When gaseous HfMeF (name: fluoro(methyl)hafnium) is calculated with G0W0@ωB97X-D3(BJ)//ωB97X-D3(BJ) (remark: not checked against measurements; the spin-orbit correction may lower a closed shell slightly too much), the binding energy of occupied level 1 (counted from the highest, with levels of like energy grouped) is 7.0 eV, the binding energy of occupied level 2 (counted from the highest, with levels of like energy grouped) is 10.6 eV, the binding energy of occupied level 3 (counted from the highest, with levels of like energy grouped) is 14.2 eV, the binding energy of occupied level 4 (counted from the highest, with levels of like energy grouped) is 14.2 eV, the binding energy of occupied level 5 (counted from the highest, with levels of like energy grouped) is 14.9 eV and the binding energy of occupied level 6 (counted from the highest, with levels of like energy grouped) is 15.5 eV.

We ran r2SCAN on HSE06 geometries on Li_Mg-Sc_Mg in magnesia (charge +1, spin 1/2, about Cs symmetry, nucleus: O with 5 Mg at 2.14 to 2.21 Å and 1 Li at 2.32 Å, with the most spin) (remark: HSE06, which gave the structure, may spread the hole too far; in a test radical the isotropic part was over 25% off the all-electron value) and found that its isotropic ¹⁷O hyperfine coupling a is -49.1 MHz and its axial ¹⁷O hyperfine coupling b (A∥ = a + 2b) is -63.8 MHz.

We ran r²SCAN on an O atom (bonded to 3 Zn; 3.40 Å from the defect) at an O vacancy holding one H (charge +1; as H on metal; the missing O was bonded to 1 Ga and 3 Zn; nearest metals Ga at 1.9 Å, Zn at 2.0 Å, Zn at 2.5 Å, Zn at 2.6 Å and Zn at 3.5 Å) in amorphous Ga-Zn oxide (Ga:Zn = 1:2) (remark: not checked against measurements; a learned potential made the glass; without the cell's charged background, about 0.2 eV higher per unit of positive charge; with the core hole its sign may differ) and found that its initial-state O 1s binding-energy shift (relative to its element's mean in the defect-free film) is -0.19 eV and its initial-state O 1s binding-energy shift (relative to the same atom without the defect) is 0.07 eV.

When a freestanding Hf0.5Zr0.5O2 membrane with (100) faces and 6 cation layers, derived from the centrosymmetric Pbcn polymorph (indexed on a 4.9 × 5.7 × 5.2 Å cell, Hf and Zr in alternate planes, with 1 × (O replaced by NH) on each face per 30 Å² cell) is calculated with PBEsol on r2SCAN+rVV10 geometries (remark: not checked against measurements), the energy of the crystal that it was cut from relative to the bulk monoclinic (P21/c) phase is 146.2 meV per cation.

When the reaction Cu(C2H4)* → Cu* + C2H4* on Al/Cu-terminated η2-CuAl(001) (axes b < c < a) is calculated with harmonic transition-state theory on rev-vdW-DF2 (remark: this method missed its lab check on barriers), the log10 of the forward rate constant in s⁻¹ (200 °C) is 6.2, the log10 of the forward rate constant in s⁻¹ (300 °C) is 7.2, the log10 of the forward rate constant in s⁻¹ (400 °C) is 8.0 and the log10 of the backward rate constant in s⁻¹ (300 °C, per site at unit coverages) is 6.0.

We ran r²SCAN on a Zn atom (bonded to 4 O; 3.13 Å from the defect) at interstitial H (charge -1; as H on metal; nearest metals Zn at 1.5 Å, Zn at 1.8 Å, Zn at 2.1 Å, Zn at 2.7 Å and Zn at 3.1 Å) in amorphous indium-zinc oxide (1:3 In:Zn) (remark: not checked against measurements; a learned potential made the glass; usually not the lowest form at this charge; without the cell's charged background, about 0.2 eV higher per unit of positive charge; with the core hole its sign may differ) and found that its initial-state Zn 1s binding-energy shift (relative to its element's mean in the defect-free film) is 0.17 eV and its initial-state Zn 1s binding-energy shift (relative to the same atom without the defect) is -0.02 eV.

We ran rev-vdW-DF2 on the reaction Co(acac)2* → Co(acac)* + acac* on Si-terminated CoSi2(111) precovered with 5.4 Cl per nm² (1.49 nm² cell, acac: acetylacetonate) (remark: this method missed its lab check on clean surfaces' barriers; a lower path may have been missed; DFT didn't follow the whole path) and found that its activation barrier from the adsorbed reactant is 0.34 eV and its energy of the transition state relative to the gas-phase reactant is -2.15 eV.

We ran harmonic transition-state theory on r2SCAN+rVV10//rev-vdW-DF2 on SiI3N(CH3)2* → N(CH3)2* + SiI3* on the Si-terminated C49-TiSi2(021) surface (a < c < b) (remark: the same calculation in rev-vdW-DF2 missed its lab check on barriers; the surface itself rearranges; an adsorbate has partly split; only an estimate, as no saddle converged) and found that its log10 of the backward rate constant in s⁻¹ (300 °C, per site at unit coverages) is -10.7.

We ran LC-ωPBE-D3(BJ)/SMD//B3LYP-D4 on SiH3-SiH3 + F⁻ in water, Si-Si bond cleavage (cluster model of silicon) (no further explicit waters, etchant at 1 mol/L, associative path) (remark: this method missed its lab check; the change with temperature is unreliable; rough, as its top isn't a saddle; with so few waters the barrier may be far off) and found that its log10 of the Eyring rate per bond in s⁻¹ (80 °C, 1 mol/L of etchant) is 5.5.

We ran r2SCAN on r2SCAN+rVV10 geometries on a C atom (bonded to H and 2 O, and to O of the surface) of intact adsorbed HCOOH on hydroxylated (111) surface of bixbyite-type In2O3 with a bridging OH coverage of 3.4 nm⁻² (coverage 0.56 per nm²) (remark: at best metastable, as a reacted form is lower) and found that its Bader charge of C (ground state) is 1.61 e, its Bader charge of C (with the core hole, counting its charge) is 0.44 e and its adsorbate's gain of Bader electrons with the core hole (which overstates the charge transfer) is 0.73.

We ran r²SCAN on the Ar_i defect in orthorhombic SBT (#36) and found that its Bader charge of the Ar atom (defect charge 0) is -0.03 e.

We ran HSE06+D3(BJ) + transition-state theory with a kT/h prefactor on a regular Al–O bond near the a-Al2O3/SnO(001) interface (1.5 Å into the amorphous Al2O3 from interface 1, total charge 0, reaction: Al-O + H2 → Al-H + H-O) (remark: one path at one site in one model; not checked against measurements) and found that its log10 of the zero-point-corrected forward rate per second (at 125 °C) is 8.0, its log10 of the zero-point-corrected forward rate per second (at 400 °C) is 10.2, its log10 of the zero-point-corrected reverse rate per second (at 125 °C) is 6.6 and its log10 of the zero-point-corrected reverse rate per second (at 400 °C) is 9.4.

We ran RPBE//r2SCAN+rVV10 on the removal of one surface atom as GeCl(g) on Ge(100)-(2×1), with one Cl on each dimer atom, after adsorbing 6.3 O per nm² (1.28 nm² cell) (remark: not checked against measurements; a rebuilt layer, which a real surface needn't reach; an upper bound) and found that its removal energy (at the easiest site found, with any ligands taken from the surface) is 2.34 eV.

We ran HSE06 on r2SCAN geometries on an In atom (bonded to 6 O; 3.15 Å from the defect) (the higher in coupling of 2 such) at interstitial H (charge -1; as a hydroxyl; nearest metals Zn at 2.5 Å, In at 2.7 Å, Zn at 2.7 Å, Zn at 2.8 Å and In at 3.1 Å) in amorphous 2:1:3 indium-gallium-zinc oxide (remark: such values missed their lab check, which had only other elements; a learned potential made the glass; metals trap two of the electrons, and in HSE06 such forms are almost never as stable as charge +1; includes a lasting rearrangement of the glass) and found that its quadrupole coupling C_Q of ¹¹⁵In is 157 MHz.

We ran r2SCAN+rVV10 on GdScO3 perovskite ((111) film at 0% biaxial strain, space group P21/c) (remark: not checked against measurements; functionals give different space groups) and found that its strain energy relative to the stress-free cell is 29.7 meV per formula unit and its mean in-plane stress (positive if tensile) is 2.9 GPa.

When the reaction O-Zr(C5H5)(NMe2)2* + H2O → O-Zr(C5H5)(NMe2)(OH)* + HNMe2 (co-reactant's ligand exchange; following O-H* + ZrCp(NMe2)3 → O-Zr(C5H5)(NMe2)2* + HNMe2; the grafted Zr is bonded to two O and one OH of the surface) on hydroxylated monoclinic-phase HfO2(001) at 7.6 bridging OH per nm² (1.06 nm² cell) is calculated with transition-state theory on r2SCAN+rVV10 (remark: this method missed its lab check on barriers; a higher saddle may lie on the way; the barrier may be largely the molecule's release from another site), the log10 of the rate constant of crossing the barrier in s⁻¹ (from the adsorbed state, 400 °C) is 6.8.